We ran HSE06 on r²SCAN+rVV10 geometries on BaTiO3 (perovskite, 8 f.u. cell, 4 Y in place of Ba, 4 Al in place of Ti) (single quasirandom configuration, fully relaxed at zero pressure) (remark: not checked against measurements) and found that its energy relative to 0.5 perovskite BaTiO3 + 0.5 perovskite YAlO3 is 457.9 meV per formula unit.